First-principles data

Compound; Case; Functional; Remark; Highest occupied level relative to that of the polar Pca2_1 phase, aligned at the anions [eV]; Conduction band minimum relative to that of the polar Pca21 phase (aligned at the anions) [eV]
antipolar orthorhombic (Pbca) HfO2 with Ga on 18.8% of the cation sites and compensating vacancies on 4.69% of the O sites; stress-free, one quasi-random Hf26Ga6O61 cell; HSE06 on r2SCAN+rVV10 geometries; not checked against measurements; 0.08; -0.05